First-principles data

compound; symmetry; functional; result
SrNiCuZn; R3m, #160; SCAN+rVV10; "density of states within about 0.2 eV of the Fermi energy 0.488 states/eV per atom; Fermi-surface average of vF 5.095 10⁵ m/s"
V2W2C3; Imm2; MS1; density of states within about 0.2 eV of the Fermi energy 0.518 states/eV per atom